Calculated properties

triclinic intermetallic Cu4ZnSn in P-1, #2 / DFT-r2SCAN / electronic DOS in a window of about ±0.2 eV centered on the Fermi energy 0.241 states/eV per atom
Mg4Sn2S3Se3 in Cm / DFT (LDA) (remark: doubtful: it includes the strain energy of another functional's geometry) / formation energy per atom -1.05 eV/atom